First-principles data

LDA run on SnGe5 in Imm2, +4.5% biaxial strain in the (010) plane, other dimensions held finished: lowest optical phonon at the zone centre (negative if imaginary) = 68.32 cm⁻¹
SevenNet-0+D3(BJ) (machine-learned potential) run on ordered Ta0.5Nb0.5OBr2I in Cm, monoclinic, +1.6% uniaxial strain along [001], other dimensions held finished: lowest optical phonon at the zone centre (negative if imaginary) = -115.7 cm⁻¹
HSE run on Ir2CoAl3 in P4/mmm finished: lowest optical phonon at the zone centre (negative if imaginary) = 96.09 cm⁻¹
HSE run on Co2N in Pnnm, +0.8% biaxial strain in the (001) plane finished: lowest optical phonon at the zone centre (negative if imaginary) = 126.8 cm⁻¹
GGA-PBEsol run on orthorhombic chromium monoboride, +0.75% shear strain between [001] and [010] finished: lowest optical phonon at the zone centre (negative if imaginary) = 285.5 cm⁻¹
r²SCAN run on Ga2SSe2 in Cm, monoclinic finished: lowest optical phonon at the zone centre (negative if imaginary) = 52.23 cm⁻¹, mean lattice thermal conductivity at 300 K = 8.855 W/(m K), mean lattice thermal conductivity at 300 K with a single isotope of each element = 9.157 W/(m K)
rev-vdW-DF2 run on intermetallic Ti2Rh in I4/mmm, tetragonal finished: lowest optical phonon at the zone centre (negative if imaginary) = 173.0 cm⁻¹
r²SCAN run on MgZn5S3Se3 in P3m1, +2.4% biaxial strain in the (0001) plane finished: lowest optical phonon at the zone centre (negative if imaginary) = 34.15 cm⁻¹, mean electronic relative permittivity = 5.524, long-wavelength refractive index (mean over directions) = 2.350, birefringence (extraordinary less ordinary index) = -0.042
r²SCAN+D3(BJ) run on LaAgOSe in P4/nmm finished: lowest optical phonon at the zone centre (negative if imaginary) = 45.36 cm⁻¹, mean electronic relative permittivity = 6.766, long-wavelength refractive index (mean over directions) = 2.601
r²SCAN run on ordered Sc0.5Al0.5N in P4/mmm, tetragonal, at 4.5 GPa finished: lowest optical phonon at the zone centre (negative if imaginary) = 180.9 cm⁻¹
PET-OMat-S+D3(BJ) (machine-learned potential) run on beryllium mercury telluride BeHg2Te3 in Cmc21, orthorhombic finished: lowest optical phonon at the zone centre (negative if imaginary) = 24.07 cm⁻¹, mean lattice thermal conductivity at 300 K = 0.941 W/(m K), mean lattice thermal conductivity at 300 K with a single isotope of each element = 0.945 W/(m K)
GGA-PBEsol run on titanium molybdenum silicide Ti3MoSi2 in Fmm2, orthorhombic, +2% uniaxial strain along [010] finished: lowest optical phonon at the zone centre (negative if imaginary) = 162.8 cm⁻¹